Computed values

DFT-r2SCAN predicts that Be$_2$K$_2$O$_{15}$Si$_6$ in Cmc2$_1$, No. 36 has a ΔE$_{hull}$ of 0.0 meV per atom, a cohesive energy of 6.15 eV atom⁻¹ and a ρ of 2.52 g/cm³.